In0.375Ga0.625As0.875Sb0.125/In0.0625Al0.5625Ga0.375As0.4375Sb0.5625 interface on InP(001)
functional: HSE06 + SOC
conduction-band offset (In0.0625Al0.5625Ga0.375As0.4375Sb0.5625 minus In0.375Ga0.625As0.875Sb0.125): 0.957 eV
valence-band offset (In0.375Ga0.625As0.875Sb0.125 minus In0.0625Al0.5625Ga0.375As0.4375Sb0.5625): -0.0634 eV
calculated energy gap of In0.375Ga0.625As0.875Sb0.125: 0.502 eV
calculated energy gap of In0.0625Al0.5625Ga0.375As0.4375Sb0.5625: 1.40 eV

YLuO3 (space group P63/mmc)
functional: r²SCAN
lattice mismatch strain on GaN(0001) (best symmetry-preserving match): 0.8 %
minimum matching area on GaN(0001) within 2% lattice mismatch: 35 Å²
misfit strain for the best simple symmetry-preserving match to GaN(0001): 12.7 %
lattice mismatch strain with the GaN(0001) substrate at the best simple match: 12.7 %

Fm-3m CaTe(100) on I4/mmm Ca4P2O(001)
functional: r2SCAN+rVV10 with HSE06 band edges
valence-band offset (CaTe minus Ca4P2O): 0.303 eV
conduction-band offset (CaTe minus Ca4P2O): 0.291 eV

MgS(100) deposited on CuAlS2(110)
functional: r2SCAN+rVV10
work of interfacial separation: 0.691 J/m^2
d_min (film–substrate): 2.36 Å
interfacial dipole energy: -1.85 eV